Computed values

Task: estimate the r²SCAN+rVV10 result for layered hexagonal (held flat) GaN with As on 4.17% of the anion sites (stress-free, Ga48N46As2 cell).
Answer: effective coordination number (ECN) of Ga 3.2, mean interatomic distance from Ga to its bonded neighbors 1.924 Å, effective coordination number (ECN) of N 3.2, mean interatomic distance from N to its bonded neighbors 1.920 Å, effective coordination number (ECN) of As 4.8 and mean interatomic distance from As to its bonded neighbors 2.303 Å

Q: What does r²SCAN+rVV10 give for sphalerite-structure GaN:(Zn,W) with 6.25 at.% Zn and 2.08 at.% W relative to all cations (stress-free, one quasi-random Ga44Zn3WN48 cell)?
A: The effective coordination number (ECN) of Ga is 4.0, the mean interatomic distance from Ga to its bonded neighbors is 1.944 Å, the effective coordination number (ECN) of Zn is 3.8, the mean interatomic distance from Zn to its bonded neighbors is 2.011 Å, the effective coordination number (ECN) of W is 4.0 and the mean interatomic distance from W to its bonded neighbors is 1.871 Å.

Task: estimate the r²SCAN+rVV10 result for layered hexagonal phase of GaN containing calcium at 8.33% and hafnium at 8.33% of the cation sites, constrained to stay flat (clamped to the wurtzite phase's (0001) plane at -2% biaxial strain, one quasi-random Ga40Ca4Hf4N48 cell).
Answer: effective coordination number (ECN) of Ga 3.1, mean interatomic distance from Ga to its bonded neighbors 1.840 Å, effective coordination number (ECN) of Ca 4.0, mean interatomic distance from Ca to its bonded neighbors 2.187 Å, effective coordination number (ECN) of Hf 4.0 and mean interatomic distance from Hf to its bonded neighbors 2.022 Å